First-principles data

| crystal | system | method | remark | result |
|---|---|---|---|---|
| substrate-free HfO2 film 5 cation layers thick, cut parallel to the (111) plane of the non-polar Pbcn crystal | indexed on a 4.9 × 5.7 × 5.2 Å cell, with 4 H2O taken up on each face per 48 Å² cell | one-shot HSE06 on r²SCAN+rVV10 orbitals and geometries | not checked against measurements; some molecules are loosely bound and turn easily; sensitive to the arrangement of H; the k-mesh can miss a band edge | ionisation energy I measured to the upper of the slab's two vacuum levels 8.03 eV; ionisation energy on the lower-vacuum-level side 7.60 eV; electron affinity (E_vac − EC), higher-E_vac face 1.42 eV; EEA on the low-vacuum-level side of the slab 1.00 eV; calculated energy gap (counting any surface states) 6.60 eV |
| substrate-free ZrO2 film 6 cation layers thick, cut parallel to the (100) plane of the antipolar Pbca crystal | indexed on a 10.1 × 5.3 × 5.1 Å cell, at -1.5% biaxial strain, bare | r²SCAN+rVV10 | the same calculation in HSE06 missed its lab check; the k-mesh can miss a band edge | mean bulk-based ionization potential (IP) of the top and bottom surfaces 7.64 eV |
| substrate-free Hf0.5Zr0.5O2 film 2 cation layers thick, cut parallel to the (211) plane of the antipolar Pbca crystal | indexed on a 10.0 × 5.2 × 5.1 Å cell, Hf and Zr in alternate planes, bare | r²SCAN+rVV10 | the same calculation in HSE06 missed its lab check; it may have no barrier to the lower form; only metastable; the k-mesh can miss a band edge | ionisation energy from the bulk band edge (face with the higher vacuum level) 7.39 eV; bulk-based ionization potential (IP) of the surface with lower E_vac 7.36 eV |